{"compound": "marcasite-type RuTe2", "space_group": "Pnnm", "system": "temperature: 600, bands: hse06, carriers: electrons, doping: 19", "method": "strained cells' levels (r²SCAN, without spin-orbit coupling)", "electron deformation potential [eV]": 3.3}
{"compound": "Tl2SiTe3", "space_group": "No. 2", "system": "temperature: 600, bands: hse06, carriers: electrons, doping: 19", "method": "strained cells' levels (r²SCAN, without spin-orbit coupling)", "electron deformation potential [eV]": 0.9}
{"compound": "2H-MoTe2", "space_group": "No. 194", "method": "strained cells' levels (r²SCAN, without spin-orbit coupling)", "electron deformation potential [eV]": 1.8}
{"compound": "As2Te2Se", "space_group": "P21/c", "system": "temperature: 600, bands: hse06, carriers: electrons, doping: 19", "method": "strained cells' levels (r²SCAN, without spin-orbit coupling)", "electron deformation potential [eV]": 0.8}
{"compound": "BaCu2SnTe4", "space_group": "No. 152", "system": "temperature: 600, bands: hse06, carriers: electrons, doping: 19", "method": "strained cells' levels (r²SCAN, without spin-orbit coupling)", "electron deformation potential [eV]": 2.2}
{"compound": "BaCuScS3", "space_group": "No. 63", "method": "strained cells' levels (r²SCAN, without spin-orbit coupling)", "electron deformation potential [eV]": 1.4}
{"compound": "Tl2InGaTe4", "space_group": "No. 125", "method": "strained cells' levels (r²SCAN, without spin-orbit coupling)", "electron deformation potential [eV]": 1.5}
{"compound": "PbSn3Se4", "space_group": "No. 6", "system": "temperature: 900, bands: hse06, carriers: electrons, doping: 19", "method": "strained cells' levels (r²SCAN, without spin-orbit coupling)", "electron deformation potential [eV]": 3.5}
{"compound": "GaRh3O6", "space_group": "No. 7", "system": "temperature: 900, bands: hse06, carriers: electrons, doping: 19", "method": "strained cells' levels (r²SCAN, without spin-orbit coupling)", "electron deformation potential [eV]": 5.4}
{"compound": "Ge2Te3", "space_group": "P1", "method": "strained cells' levels (r²SCAN, without spin-orbit coupling)", "electron deformation potential [eV]": 0.7}
{"compound": "PbSnTe2", "space_group": "R-3m", "method": "strained cells' levels (r²SCAN, without spin-orbit coupling)", "electron deformation potential [eV]": 2.9}
{"compound": "TlIn3S3", "space_group": "No. 58", "system": "temperature: 600, bands: hse06, carriers: electrons, doping: 19", "method": "strained cells' levels (r²SCAN, without spin-orbit coupling)", "electron deformation potential [eV]": 1.9}